We ran DFT-PBEsol on ScIn3O6 [No. 146] and found that its electron effective mass is 0.27 m0.
When Hf2SnSiO8 [No. 119] is calculated with DFT-r2SCAN, the electron effective mass is 0.58 m0.
We ran DFT (LDA) on a nanosheet of 1T-SnSe2 (2-layer) and found that its electron effective mass is 0.29 m0.
When InGaAl6P6As2 [No. 8] is calculated with DFT-PBEsol (remark: doubtful), the electron effective mass is 0.33 m0.